[MACE-MPA-0 (machine-learned potential)] FeAsO4 (space group Cmcm): lowest optical phonon at the zone centre (negative if imaginary) = 124.5 cm⁻¹
[PBE] Pb2HfSnO6 (space group Pmm2): mean electron mass = 0.34 electron masses
[SCAN] LiLaGeP2 (space group Pmmm) (remark: doubtful): density of states within about 0.2 eV of the Fermi level = 0.273 states/eV per atom
[PBEsol] potassium platinum hydride (K2PtH4) (space group I4/mmm): shear modulus (Hill average) = 8.81 GPa, Young's modulus (Hill average) = 22.73 GPa, elastic constant C11 = 27.02 GPa, elastic constant C12 = 11.58 GPa, elastic constant C13 = 12.50 GPa